Computed values

Q: What does r²SCAN give for V4ZnInC2 (P-6m2, no. 187)?
A: The nearest-neighbour V–C distance is 2.01 Å, the nearest-neighbour V–Zn distance is 2.73 Å and the nearest-neighbour V–In distance is 2.91 Å.